Calculations on the (001) surface of OsNaO3 in Pnma (10.6 Å slab) with PBEsol yield a surface energy of 1.21 J/m².